Simulation summary

polar orthorhombic (Pca21) Hf0.5Zr0.5O2 with Sc on 3.12% of the cation sites and Ta on 3.12% of the cation sites, σ = 0, single SQS configuration, Hf15Zr15ScTaO64 | LDA (remark: not checked against measurements) | polycrystalline bulk modulus in the Hill approximation 230 GPa | arithmetic mean of the Voigt and Reuss shear moduli 115 GPa
a-SiO2 slab with 4.1 surface OH per nm², isopropoxodimethylaluminium adsorbed on a full inhibitor layer of (dimethylamino)trimethylsilane (bound by SiMe3(NMe2) + H* → SiC3H9* + C2H7N; 2.8 per nm²), surface cell area 1.45 nm² | r²SCAN+rVV10 (remark: not checked against measurements; one patch of a glass that a learned potential made; the slab has a lower form) | molecular adsorption energy, E(surface + molecule) − E(surface) − E(molecule) -0.66 eV
a-SiCN:H (21 at.% H, Si46N32C26H28), reaction Si-N + H2O → Si-OH + H-N of one molecule with one Si-N bond, at one 1.79 Å bond picked for a low transition state and for a low product, with the attacked Si bonded to 1 H and 3 N, and the leaving N to 3 Si at angles of 89° and 120° to the bond | r²SCAN+rVV10 (remark: not checked against measurements; the glass is a bond-switching model; this glass's gap and easiest reactions may be those of defects) | relative energy ΔE of the reactant complex (free gas + empty glass = 0) -0.70 eV
O vacancy with 2 added F atoms near the amorphous Al2O3/amorphous In3GaZn2O8 interface, in the amorphous Al2O3, 5.2 Å away from interface 1 | HISS (remark: one site in one model; not checked against measurements) | binding energy of 2 F relative to free atoms (positive = bound), in charge state 0 before and after 12.40 eV
O_i defect in amorphous In-Zn oxide, cation ratio In:Zn = 1:3, at a site where it rests at charge 0 as a peroxide ion, with O bonded to Zn at 2.07 Å, In at 2.28 Å, In at 2.41 Å, and O bonded to Zn at 2.05 Å, Zn at 2.10 Å, In at 2.22 Å | r2SCAN (remark: a learned potential made the glass; not checked against measurements, and a related check on crystals missed; a single hole may be bound too weakly; one site in one model) | (1-/2-) charge transition level below the CBM 0.46 eV | (1-/2-) charge transition level above the VBM 0.41 eV
the reaction SiHN(C(CH3)(NCH3))(CH3)* → SiN(C(CH3)(NCH3))(CH3)* + H* on Co(0001) | RPBE//rev-vdW-DF2 | activation energy from the adsorbed reactant 0.77 eV
the reaction SiH3N(CH3)2* → SiH2N(CH3)2* + H* on Si-terminated PtSi(011) (axes b < a < c) | r²SCAN+rVV10//rev-vdW-DF2 (remark: not checked against measurements) | reaction energy E_rxn, non-interacting separate adsorbates -1.25 eV
bond-breaking step RuO4* → RuO3* + oxygen adatom on ruthenium (0001) with a preadsorbed NH density of 7.9 nm⁻², supercell area of 1.02 nm² | r²SCAN+rVV10//rev-vdW-DF2 (remark: the same calculation in rev-vdW-DF2 missed its lab check on clean surfaces' barriers; the layer rearranges into a higher form than its reference, and a lower one may exist) | Ea,app (from the gas-phase reactant) -4.24 eV